First-principles data

r2SCAN run on Al5Ga2As7 in Cm, no. 8 finished: a-axis length = 13.31 Å, unit-cell parameter b = 4.015 Å, c lattice constant = 12.03 Å
PBEsol run on Zr3AlN2 in P63/mmc, Nb substituting for Zr (6-fold site), 1 in 24 finished: DOS near EF (about ±0.4 eV) = 0.449 states/eV per atom
r2SCAN run on AlPd8, film with its surfaces parallel to the (001) planes, about 8 Å thick, with In for the outermost Al finished: DOS near EF (about ±0.2 eV) = 1.131 states/eV per atom
PBEsol run on Sn2HfMg in R-3m, no. 166 finished: minimum optical phonon frequency ω_min at the Γ point (imaginary modes negative) = 62.23 1/cm
PBEsol run on IrTiSc in Pnma, no. 62 finished: DOS near EF (about ±0.4 eV) = 0.946 states/eV per atom, G_VRH = 39.27 GPa, VRH-averaged elastic modulus E = 107.7 GPa, Hill-averaged Poisson ratio = 0.372, isotropic aggregate VP = 4.647 km/s, aggregate shear-wave velocity VS = 2.100 km/s
PBEsol run on VZr2NaF11 in C2/m, no. 12 finished: largest local magnetic moment (spin contribution) = 2.280 μB
evGW0@r2SCAN run on AlInPSb in P2221, no. 17 (remark: doubtful: differences from other cells or methods may come from unequal k-meshes, smearings or other settings) finished: theoretical widest gap in the density of states around EF = 0.885 eV, theoretical gap between the highest occupied and lowest unoccupied levels = 0.885 eV
r2SCAN+SOC run on Al2CuAu6 in Fmmm, no. 69, (001) surface, 6.2 Å film (remark: doubtful) finished: DOS near EF (about ±0.2 eV) = 0.339 states/eV per atom
LDA run on Y4SnN2S in P-6m2, neutral Y vacancy (site 1 of 2), 32-atom cell, from the pure elements (remark: doubtful: it includes the strain energy of another functional's geometry) finished: E_f = 3.99 eV
r2SCAN run on cooperite (platinum(II) sulfide), Mo-for-Pt substitution, 5% Mo (remark: doubtful: the cells may differ in a second way, such as a distortion that only some of them made, so their differences needn't come from the stated change) finished: mean distance between the dopant and its 4 nearest neighbours = 2.387 Å, lattice volume change on a per-atom basis = -0.193 %
PBEsol run on CuSrAs, film with its surfaces parallel to the (11-20) planes, about 8 Å thick (on the ordered crystal's own axes), with P for the outermost As finished: electron affinity χ = 2.89 eV
PBEsol run on Ga2GeS in I-42d, no. 122, (110) surface, 11.9 Å film finished: surface energy γ = 0.62 J/m²
r2SCAN run on Al2YbGe2 in P-3m1, no. 164, (0001) surface, 13.5 Å film finished: work function = 4.10 eV
vdW-DF3-opt1 run on LiNbOsSn in F-43m (remark: doubtful: it includes the strain energy of another functional's geometry) finished: ΔHf = -0.31 eV atom⁻¹
HSE06 run on Co2Pt, (110) film, about 7 Å thick ({100} on the underlying cubic axes), with Rh for the outermost Co finished: theoretical bandgap = 0.00 eV
LDA run on PdIrNb2Si2 in Pmc21, no. 26 finished: DOS near EF (about ±0.4 eV) = 0.508 states/eV per atom
OFR2 run on β2-ThNa2F6, (10-10) surface, 5.2 Å film finished: electron affinity χ = 1.06 eV
HSE06 run on CuSr2Ba in R-3m, no. 166, (11-20) surface, 8.7 Å film finished: DOS near EF (about ±0.2 eV) = 1.118 states/eV per atom
DD-r2SCANH run on ZrMg2O4 in I41/amd, no. 141 finished: theoretical widest gap in the density of states around EF = 7.668 eV, theoretical gap between the highest occupied and lowest unoccupied levels = 7.668 eV
LDA run on Zn2AgCa2P3 in P63/mmc, no. 194, neutral P-on-Ag antisite, 48-atom cell finished: theoretical gap between the highest occupied and lowest unoccupied levels = 0.000 eV
mBEEF run on Ta5W2VC8 in Cm, neutral C vacancy (next to 3 Ta and 3 W), 48-atom cell, from the pure elements (remark: doubtful: it includes the strain energy of another functional's geometry) finished: E_f = -0.42 eV
HSE06 run on VNbTa4N6 in P-6, no. 174, neutral vacancy on the Ta sublattice (site 1 of 3), 36-atom cell finished: DOS near EF (about ±0.4 eV) = 0.188 states/eV per atom
BEEF-vdW run on CoPtGe in P3m1, no. 156, (11-20) surface, 6.1 Å film finished: work function = 4.94 eV
HSE06 run on InAlSc8Se2S4 in C2/m, no. 12 finished: DOS near EF (about ±0.4 eV) = 0.344 states/eV per atom, ΔH_mix relative to Sc4InSeS2 (P2/m) and Sc4AlSeS2 (P2/m) = 2.455 meV atom⁻¹
PBEsol run on NiPt3W, film with its surfaces parallel to the (010) planes, about 14 Å thick (on the ordered crystal's own axes) finished: DOS near EF (about ±0.2 eV) = 0.901 states/eV per atom
HSE12s run on SnVTi in I4/mmm, no. 139, (001) surface, 7.1 Å film finished: work function = 4.32 eV
HISS+SOC run on NbTiSi in P-62m, no. 189, (10-10) surface, 11.7 Å film finished: DOS near EF (about ±0.2 eV) = 0.506 states/eV per atom
r2SCAN run on YTi2Co3 in P4/mmm, (110) surface, 6.3 Å film (remark: doubtful) finished: DOS near EF (about ±0.2 eV) = 0.983 states/eV per atom
PBEsol run on PdMgSrBa in R3m, no. 160, (11-20) surface, 4.6 Å film finished: surface energy γ = 0.41 J/m²
HSE06 run on Bi2Ge3O9 in P63/m, no. 176, W-for-Ge substitution, 1 in 6 (remark: doubtful: it includes the strain energy of another functional's geometry) finished: substitutional energy = 1.53 eV
r2SCAN run on Hf2Se3 in C2/c, no. 15, (010) surface, 11.1 Å film finished: surface energy γ = 0.63 J/m²
r2SCAN run on Ga3In2P2Sb3 in Cm, no. 8, Mg-for-In substitution (next to 2 P and 2 Sb), 1 in 6 (remark: doubtful) finished: substitutional energy = -0.32 eV